Task: estimate the optB88-vdW//rev-vdW-DF2 result for O2 on O/Rh(111) at an O precoverage of 11.9 atoms/nm² (1.01 nm² cell) (remark: the same calculation in rev-vdW-DF2 missed its lab check on clean surfaces).
Answer: adsorption energy (negative values indicate binding) -0.35 eV

Q: What does optB88-vdW//rev-vdW-DF2 give for NbCl3* on Si-terminated NbSi2(10-12) (remark: the same calculation in rev-vdW-DF2 missed its lab check; the surface itself rearranges)?
A: The adsorption energy (negative values indicate binding) is -4.24 eV and the formation energy with Nb(s), HCl(g) and H2(g) as reference states is -4.75 eV.

Q: What does DFT (r2SCAN) give for wurtzite GaN with B on 16.7% of the cation sites ((0001) film at -2% biaxial strain, one quasi-random Ga40B8N48 cell, single domain) (remark: not checked against measurements)?
A: The piezoelectric constant e33 is -0.17 C/m2, the piezoelectric constant e31 is -0.57 C/m2, the piezoelectric constant e15 is -0.34 C/m2 and the e31,f is -0.53 C/m2.

Q: What does ωB97M-V//ωB97X-D3(BJ) give for the formation of the SbCl2(OH2)⁺/Cl⁻ ion pair in electron collisions with free SbCl3(OH2) molecules (remark: not checked against measurements)?
A: The thermodynamic energy threshold E_thr at 0 K is 6.97 eV.

Q: What does DFT (r2SCAN) give for an O atom (bonded to 4 In; 2.35 Å from the defect) at an O vacancy (charge 0; the missing O was bonded to 4 In; nearest metals In at 1.9 Å, In at 2.1 Å, In at 2.2 Å, In at 2.4 Å and Zn at 3.5 Å) in amorphous In-Zn-O with In:Zn = 1:1 (remark: not checked against measurements; a learned potential made the glass; it may ionize in a larger cell; with the core hole its sign may differ)?
A: The initial-state O 1s core-level binding energy shift relative to the O average in the defect-free film is 0.37 eV and the initial-state O 1s core-level binding energy shift relative to the same atom in the defect-free structure is 0.22 eV.

Q: What does B2GP-PLYP-D3(BJ)//ωB97X-D3(BJ) give for gaseous Mg(NH2) (name: amidomagnesium) (remark: not checked against measurements)?
A: The vertical ionization potential is 7.18 eV, the adiabatic ionization potential is 7.12 eV, the vertical electron affinity is 0.89 eV, the AEA is 0.96 eV and the E(neutral) − E(anion) at the anion's equilibrium geometry is 0.98 eV.

Q: What does optB88-vdW//rev-vdW-DF2 give for Ir(CH2CCH2) on the (111) surface of iridium (remark: the same calculation in rev-vdW-DF2 missed its lab check)?
A: The formation energy with Ir(s), CH4(g) and H2(g) as reference states is 3.69 eV.

Task: estimate the DFT (r2SCAN) result for wurtzite Al0.75Sc0.25N with oxygen substituted on 6.25% of anion sites and a compensating cation-vacancy concentration of 2.08% of cation sites ((0001) film at -3% biaxial strain, one quasi-random Al35Sc12N45O3 cell, single domain) (remark: not checked against measurements).
Answer: piezoelectric constant e33 1.28 C/m2, piezoelectric constant e31 -0.77 C/m2, piezoelectric constant e15 -0.47 C/m2 and e31,f -1.26 C/m2

Q: What does B2GP-PLYP-D3(BJ)//ωB97X-D3(BJ) give for gaseous GaMe2I (name: iododimethylgallium) (remark: not checked against measurements; probably a little low, as the bonds to iodine come out too short)?
A: The E(neutral) − E(anion) at the anion's equilibrium geometry is 1.58 eV.

Q: What does DFT (r2SCAN) give for an O atom (bonded to 1 Ga and 3 Zn at 1.85 to 2.02 Å) in amorphous Ga-Zn-O with Ga:Zn = 1:2 (defect-free, quenched sample 1) (remark: such values missed their lab check; a learned potential made the glass)?
A: The ¹⁷O quadrupolar coupling constant C_Q is 1.96 MHz and the electric-field-gradient (EFG) asymmetry η is 0.70.

Q: What does G0W0@r2SCAN + r2SCAN relaxation energies give for Si_{O} in ordered Hf0.5Zr0.5O2 in Cmmm (on the 4g site with 1 Hf + 2 Zr neighbours at a mean 2.10 Å) (remark: a charge may not be stable; the host's gap may be too narrow; the carriers probably lie mostly on the host's atoms; not converged with the cell's size; not checked against measurements)?
A: The trap level E_t − E_v (-2/-3) is 4.82 eV and the trap level E_t − E_v (-3/-4) is 4.95 eV.

Task: estimate the B3LYP-D4/C-PCM result for the second intermediate in the aqueous cleavage of the In-O bond of [In(OH)3-OSi(OH)3]⁻ (a cluster model of a silicate of In) by H2O2 (keeping its O-O bond) (3 further explicit waters, etchant at 1 mol/L, a path on which the metal first binds the new group; at this point: with the bond whole and a new group other than water on the metal).
Answer: internuclear distance of the scissile In–O bond to the leaving group 2.349 Å

Q: What does r2SCAN+rVV10 give for rs-GaN doped with 4.17 cation% Mg and 4.17 anion% O (stress-free, one quasi-random Ga46Mg2N46O2 cell)?
A: The average Bader charge of Ga is 1.76 e, the average Bader charge of Mg is 1.73 e, the average Bader charge of O is -1.45 e and the average Bader charge of N is -1.78 e.

Q: What does r2SCAN on r2SCAN+rVV10 geometries give for 2H-WSe2 (P63/mmc) with 12.5% of the W atoms replaced by Ta (2.0×10²¹ cm⁻³) (bulk layered crystal, periodic array of neutral dopants, at the undoped r2SCAN+rVV10 lattice, no spin-orbit coupling) (remark: the same calculation in HSE06 missed its lab check)?
A: The calculated E_g(charged) − E_g(neutral) for the undoped host with as many holes in jellium is 0.015 eV.

Q: What does a collision-limit estimate on r2SCAN-D4//PBE0-D3(BJ) give for the gas-phase reaction [Al(iPr)3]2 → 2 Al(iPr)3 (remark: not checked against measurements; at the collision or kT/h limit)?
A: The maximum possible log10 k∞ at 200 °C, k∞ in s⁻¹ is 13.0.

Task: estimate the DLPNO-CCSD(T)/CBS//B3LYP-D4 plus ωB97M-V/SMD solvation with no outer waters result for the reaction [Cd(H2O)7]²⁺ + H3SiO4⁻ ⇌ [Cd(H3SiO4)(H2O)5]⁺ + 2 H2O in aqueous solution (ligand, in any protonation state: silicate) (remark: the same calculation in ωB97M-V/SMD missed its lab check; the method's mean absolute error on like measurements is 9.5 log units).
Answer: log10 of the complex formation constant at 25 °C 10.5

Q: What does RPBE + transition-state theory with r2SCAN vibrations give for the Ru vacancy on Ru/Si-terminated Pnma Ru2Si(010) (ideal cut) (remark: the same calculation in r2SCAN missed its lab check on pure metals' adatoms; a lower path may exist; this ideal face wouldn't be stable in equilibrium)?
A: The base-10 logarithm of the defect diffusion coefficient (cm²/s) across [100] at 300 °C is -18.5, the log₁₀ δD (surface mass transport, cm³/s, 100 °C, across [100], stoichiometric) is -45.6, the log₁₀ δD (surface mass transport, cm³/s, 300 °C, across [100], stoichiometric) is -32.7 and the log₁₀ δD (surface mass transport, cm³/s, 400 °C, across [100], stoichiometric) is -29.1.

Task: estimate the ωB97X-D3(BJ) result for gaseous COCl2⁻ (doublet, anion of: carbonyl chloride).
Answer: C–O interatomic distance 1.156 Å, center-to-ligand C-Cl separation 2.161 Å, θ(Cl–C–Cl) 112 degrees and Cl–C–O angle 118 degrees

Task: estimate the r2SCAN+rVV10 result for SiH4 on a fluorinated rutile GeO2(110) slab with 5.6 terminal and 5.6 bridging F per square nanometre (coverage 0.93 per nm², intact).
Answer: surface deformation energy 0.00 eV, adsorbate strain energy (distortion/interaction analysis) 0.00 eV, adsorbate-surface interaction energy E_int at the adsorbed geometry -0.19 eV, dispersion component of the adsorption energy from the nonlocal correlation functional -0.13 eV, change in vibrational zero-point energy (ZPE) due to adsorption 0.04 eV and highest adsorbate harmonic frequency 2254 1/cm

Q: What does ωB97M-V//ωB97X-D3(BJ) give for gaseous Sn(CH2tBu)Cl3 (name: trichloro(neopentyl)tin) (remark: not checked against measurements; the ion is at best metastable)?
A: The adiabatic ionization potential is 9.67 eV.

Task: estimate the r2SCAN+rVV10 with HSE06 band edges result for F on Se's site in gamma-InSe in R3m (on the 3a site with 3 In neighbours at a mean 2.65 Å) (remark: such peaks were too low in GaN; this method missed its lab check on levels).
Answer: PL peak position for radiative hole capture by the -1 charge state 0.49 eV

Q: What does ωB97M-V//PBE0-D3(BJ) give for the gas-phase reaction Bi(SMe)3 → Bi(SMe)2 + SMe (remark: not checked against measurements)?
A: The BDE at 298 K is 206.3 kJ/mol, the ΔG_rxn at 298 K and 1 bar is 156 kJ/mol, the ΔG_rxn at 500 K and 1 bar is 120 kJ/mol and the ΔG_rxn at 700 K and 1 bar is 84 kJ/mol.

Task: estimate the rev-vdW-DF2//r2SCAN+rVV10 result for HfCl4 adsorbed on chlorinated α-Al2O3(0001), with 5.1 terminal Cl and 5.1 bridging OH per nm² (coverage 0.73 per nm², intact) (remark: not checked against measurements).
Answer: E_ads (negative for stable adsorption) -0.22 eV

Q: What does hybrid DFT (HSE06) give for an adatom of O on free-standing monolayer 1T-ZrS2 (remark: the same atoms are lower as another defect; such sites, shapes and spins missed their lab check)?
A: The vertical height of O above the outermost atomic layer of the monolayer, charge state +1 is 0.38 Å, the Bader charge of the O atom in charge state +1 is -1.22 e, the total magnetic moment (spin only) in charge state 0 is 0.0 Bohr magnetons, the shortest O–S bond length, charge state 0 is 1.64 Å, the vertical height of O above the outermost atomic layer of the monolayer, charge state 0 is 0.66 Å and the Bader charge of the O atom in charge state 0 is -1.15 e.

Task: estimate the scalar-relativistic r2SCAN result for an isolated neutral Mg–Sb atom pair (lowest electronic state found, classical scattering by the repulsive part of the potential, by centre-of-mass energy) (remark: not checked against measurements; the basis may hold a barely bound electron too tightly).
Answer: diffusion cross section at 3000 eV 0.537 Å²

Q: What does LAK on r2SCAN geometries give for Si3Ge (P-4m2) with In on 0.694% of the Si sites (2.5×10²⁰ cm⁻³) (ordered alloy, periodic array of neutral dopants, site beside 2 Si and 2 Ge, at the undoped r2SCAN lattice, site symmetry mm2, no spin-orbit coupling) (remark: not checked against measurements; another form is close in energy, and other methods may prefer it)?
A: The free holes per dopant is 1.

Task: estimate the ωB97M(2)//PBE0-D3(BJ) result for the gas-phase reaction BF(OH)2 → B(OH)2 + F (remark: not checked against measurements).
Answer: BDE at 298 K 698.9 kJ/mol

Q: What does r2SCAN+rVV10 give for polar orthorhombic HfO2 with Zr substituting for 25% of the cations (stress-free, one quasi-random Hf24Zr8O64 cell, uniform polarization reversal through the tetragonal structure)?
A: The volume per cation at the transition state is 33.32 Å³ and the calculated band gap E_g (at the transition state) is 5.01 eV.

Task: estimate the transition-state theory on RPBE with r2SCAN+rVV10's prefactor result for a single Cu adatom at an Si-substituted A-type step of Cu(111), with every second edge atom replaced by Si (remark: the same calculation in r2SCAN+rVV10 missed its lab check on barriers; the added element's arrangement is assumed; the prefactor is assumed, and may be tenfold off).
Answer: exchange rate per path for step descent at 25 °C 2.5e+09 s⁻¹, exchange rate per path for step descent at 100 °C 9.5e+09 s⁻¹ and exchange rate per path for step descent at 250 °C 4.4e+10 s⁻¹

Task: estimate the rev-vdW-DF2 result for the band of the Si-H stretch of SiH bonded to two Cl and Ge (one mode per cell) at the reacting site after the step SiH2Cl2(g) → SiHCl2* + H* (at two bonded surface atoms (bare Ge and bare Ge)) on otherwise H-terminated Si(110) (1.3 nm² cell) (remark: the product may have lower forms).
Answer: ω_harm 2170 1/cm

Q: What does HSE06-D3(BJ) on r2SCAN+rVV10 geometries give for a 5-layer stack of BN in Ab Bc Ca Bc Ab stacking (sites lettered from the bottom, anions in capitals) (remark: not checked against measurements)?
A: The electrostatic potential difference (vacuum above minus vacuum below) is 0.0 mV and the perpendicular 2D polarization P_⊥ (positive from bottom to top) is 0.000 pC/m.

Q: What does LAK on r2SCAN geometries give for an In atom (neighbours O at 2.07, 2.16, 2.29 and 2.63 Å; nearest metal Zn at 3.20 Å; 2.04 Å from the defect) with the most spin in its sphere at an O vacancy (charge +1; the missing O was bonded to 1 In and 2 Zn; nearest metals In at 2.0 Å, Zn at 2.5 Å, Zn at 2.9 Å, Zn at 2.9 Å and Zn at 3.0 Å) in amorphous In-Ga-Zn oxide (In:Ga:Zn = 1:3:6) (remark: not checked against measurements; a learned potential made the glass; it may ionize in a larger cell; the isotropic part lacks core polarization; this form is never the stable one in HSE06)?
A: The isotropic part of the ¹¹⁵In hyperfine tensor is 5866 MHz, the smallest-magnitude principal value of the ¹¹⁵In hyperfine tensor is 5784 MHz, the intermediate-magnitude principal value of the ¹¹⁵In hyperfine tensor is 5789 MHz and the ¹¹⁵In HFCC (largest-magnitude principal component) is 6025 MHz.